First-principles data

DFT-PBE predicts that trigonal WTaC in P3m1, trigonal has a unit-cell edge length a of 3.100 Å, a c lattice constant of 4.781 Å, a crystallographic density D$_{x}$ of 15.73 g/cm³ and a ⟨d$_{NN}$⟩ of 2.151 Å.